Computed values

Crystal; Space group; System; Functional; Remark; Defect formation energy [eV]
W2TaS6; Cm, no. 8; neutral S vacancy (VS) (site 4 of 6), 27-atom cell, from the pure elements; HSE06+D3(BJ); doubtful: it includes the strain energy of another functional's geometry; 3.99